Simulation summary

Hf6TeSe3 (space group Amm2) ((001) in-plane biaxial strain of +1.5%, no out-of-plane cell relaxation) was studied in HSE06+D3(BJ), where its density of states N(E) averaged over approximately EF ± 0.2 eV equals 0.281 states/eV per atom, its strain energy equals 9.150 meV/atom and its average in-plane stress (tensile positive) equals 4.544 GPa. Within HSE, Sn7C (space group Pmm2) (+1.5% uniaxial strain along [001], other dimensions held) is found to have a density of states N(E) averaged over approximately EF ± 0.2 eV of 0.097 states/eV per atom, a strain energy of 1.760 meV/atom and a tension-positive uniaxial stress of 1.235 GPa.